bare (110) face of tungsten, reaction HfCp(NMe2)3 → C11H22HfN3* + H* (by C-H scission; HfCp(NMe2)3 = (cyclopentadienyl)tris(dimethylamido)hafnium) at a full inhibitor layer of butylamine (bound by BuNH2 → C4H10N* + ½ H2; 6.1 per nm²), less one molecule per cell,, slab cell with a surface area of 1.48 nm² | optB88-vdW//r2SCAN+rVV10 (remark: not checked against measurements; from a constrained structure, not a true saddle; the inhibitors move aside, over an unknown barrier) | E_TS − E(separated reactants): 5.01 eV | energy barrier with respect to the adsorbed state: 5.96 eV | E_TS(inhibited) − E_TS(uninhibited), each at its best site: 7.53 eV